r²SCAN gives the (100) Heusler AlPd2Sc surface (terminated by half a plane of Pd, with ScAl beneath) an outer atoms move out from slab middle (Pd) of -0.22 Å.
r²SCAN gives the (100) tetragonal Al2ZrSc surface (P4/mmm) (terminated by half a plane of Al, with ScZr beneath) an outer atoms move out from slab middle (Al) of -0.21 Å.
r²SCAN predicts that the (010) surface of NaSrBO3 (P21/c) (ending in Na over O) has an outer atoms move out from slab middle (Na) of -0.02 Å.
r²SCAN predicts that the (010) orthorhombic Ti3GeC surface (Cmcm) (terminated by half a plane of Ge, with 2 Ti beneath) has an outer atoms move out from slab middle (Ge) of -0.18 Å.